First-principles data

BInP₂(112̄0) (R3m, No. 160) (d_slab = 5.5 Å) was studied in PBE, where its surface energy equals 0.1 J/m².
In experiments on Cu (Fm-3m), the mean surface energy is 1.7 J/m² (solid-vapor). Cu(001) (d_slab = 19.6 Å) was studied in EAM (force field), where its surface energy equals 1.3 J/m².
The (100) surface of In2Ga3P5 (Imm2) (6.0 Å film) was studied in PET-OMAD-S (machine-learned potential), where its surface energy equals 0.8 J/m².
Hg₄Se₅Zn(112̄0) (R3m, No. 160) (d_slab = 8.5 Å) was studied in PBEsol, where its surface energy equals 0.2 J/m².
The (111) surface of Mg2Si (Fm-3m) (14.6 Å film) was studied in PBEsol, where its surface energy equals 0.7 J/m².
HfN₃Zr₂(101̄0) (P3̄m1, No. 164) (d_slab = 11.1 Å) was studied in MACE-MPA-0 (machine-learned potential), where its surface energy equals 2.3 J/m².
IrNbSi(001) (Pnma, No. 62) (d_slab = 7.3 Å) was studied in revPBE (remark: doubtful: it includes the strain energy of another functional's geometry), where its surface energy equals 2.7 J/m².
Within r2SCAN, HfO₂(100) (Pca2₁, No. 29) (d_slab = 13.2 Å) is found to have a surface energy of 1.6 J/m².
Within SCAN, C₅Ge(112̄0) (P3m1, No. 156) (d_slab = 6.9 Å) (remark: doubtful: it includes the strain energy of another functional's geometry) is found to have a surface energy of 1.2 J/m².
Within PBE, CdCu₂Li(101̄0) (P6₃/mmc, No. 194) (d_slab = 3.7 Å) (remark: doubtful: it includes the strain energy of another functional's geometry) is found to have a surface energy of 1.1 J/m².
Within SevenNet-0 (machine-learned potential), NiRuSi₂Zr(100) (I4̄m2, No. 119) (d_slab = 5.8 Å) is found to have a surface energy of 1.7 J/m².
NSr₂(112̄0) (R3̄m, No. 166) (d_slab = 3.8 Å) was studied in r2SCAN+D3(BJ), where its surface energy equals 0.5 J/m².
CdMnTe₂(112̄0) (P3m1, No. 156) (d_slab = 9.0 Å) was studied in r2SCAN (remark: not the ground state; doubtful: it includes the strain energy of another functional's geometry), where its surface energy equals 0.3 J/m².
Within PBEsol, the (100) surface of Mo3Ag2 (C2/m) (6.8 Å film) is found to have a surface energy of 3.0 J/m².
Within PBEsol, MnS₂Zn(112̄0) (P3m1, No. 156) (d_slab = 3.8 Å) (remark: not the ground state) is found to have a surface energy of 0.4 J/m².
Within MACE-MPA-0 (machine-learned potential), CdMg₁₀Pb(101̄0) (P6̄2m, No. 189) (d_slab = 14.3 Å) is found to have a surface energy of 0.7 J/m².